Simulation summary

crystal, system, theory, remark, "lasting energy change (of the relaxed slab holding the C and whatever left it, at rest, over the untouched slab and the free projectile) [eV]"
"HfO2(-111) (monoclinic, clean surface)", "one impact of a neutral 25 eV C atom, incident along the normal, on a line that passes 0.80 Å from O 1.2 Å below the top and 1.59 Å from Hf 1.2 Å below the top, slab at 0 K", r²SCAN, "not checked against measurements; one trajectory, not a mean", -3.23